compound	symmetry	system	method	remark	result	lab value
Sn2Mg2Sr	I4/mmm	-	PBEsol	-	calculated band gap Eg 0.00 eV	-
Pd2Cu2Ni3Mo	Pm	2 + 2 superlattice	EAM (force field)	-	average volume per atom 13.1 A^3/atom	-
ordered Hf0.25Ti0.25Zr0.5S0.5Se1.5	Pm	1 + 1 superlattice	OFR2	doubtful	electron band mass 0.52 mₑ	-
Co2ZrGe2	I4/mmm	-	MACE-MPA-0 (machine-learned potential)	-	GH 73.52 GPa; Hill Young's modulus EH 193.8 GPa; elastic modulus C11 234.1 GPa; elastic modulus C12 119.2 GPa; elastic modulus C13 156.3 GPa; elastic modulus C33 295.0 GPa	-
Th2CuAgAs2O2	P-4m2	-	HSE06	doubtful: it includes the strain energy of another functional's geometry	E_form -2.05 eV/atom	-
C11b Cr2Al	I4/mmm	-	PBEsol	-	E_form -0.12 eV/atom	formation enthalpy -32.7 kJ/mol (C11)
Zr6CN2	P-31m	-	MACE-MPA-0 (machine-learned potential)	-	GH 66.34 GPa; Hill Young's modulus EH 170.4 GPa; elastic modulus C11 264.9 GPa; elastic modulus C12 67.24 GPa; elastic modulus C13 72.12 GPa; elastic modulus C33 232.3 GPa	-
Ni2CoMn	P4/mmm	-	PET-OMat-S (machine-learned potential)	-	GH 83.66 GPa; Hill Young's modulus EH 213.0 GPa; elastic modulus C11 198.2 GPa; elastic modulus C12 134.0 GPa; elastic modulus C13 123.5 GPa; elastic modulus C33 255.5 GPa	-
CuAu-type PtNi	-	-	mBEEF	-	E_form -0.18 eV/atom	Pt0.5Ni0.5 (alloy, Fm-3m): formation enthalpy -9.264 kJ/mol (298 K, solid solution, from solid Pt and Ni)
MnCrB2	P2/c	2 + 2 superlattice	PBEsol	-	near-Fermi-level density of states (DOS, window half-width ≈ 0.4 eV) 0.862 states/eV per atom; spin polarization ratio near the Fermi energy 14.00 %; largest local spin magnetic moment μ_spin 0.725 μ_B	-
AgCo2	I4/mmm	-	PBEsol+DMFT	-	maximum dynamically screened moment of a d shell in the paramagnetic state 1.072 μ_B; max. instantaneous d moment 1.684 μ_B; ratio of the quasiparticle effective mass to the band mass 3.289	-
Al2Co2Sc	I4/mmm	-	r2SCAN	-	near-Fermi-level density of states (DOS, window half-width ≈ 0.4 eV) 0.563 states/eV per atom	-
PdCoB2	P2_1/c	2 + 2 superlattice	PET-OMat-S (machine-learned potential)	-	average volume per atom 9.2 A^3/atom	-
Nb2GaScO8	P2	1 + 1 superlattice	HSE06	-	average volume per atom 11.1 A^3/atom	-
Pt4Ce	I4/mmm	-	r2SCAN	-	near-Fermi-level density of states (DOS, window half-width ≈ 0.4 eV) 1.527 states/eV per atom	-
AlPtY2	Amm2	-	PET-OMat-S (machine-learned potential)	doubtful: it relaxed to a cell whose proportions differ from the given one's by over 8%	bulk modulus B 76 GPa	-